Computed values

| crystal | case | method | remark | segregation energy relative to an interstitial site in bulk W (negative = favorable segregation) [eV] |
|---|---|---|---|---|
| B at the Σ19 (116)[1-10] symmetric tilt grain boundary in bcc W | substituting on the most compressed W site, one solute atom per 0.62 nm² | r²SCAN | this method missed its lab check | -3.06 |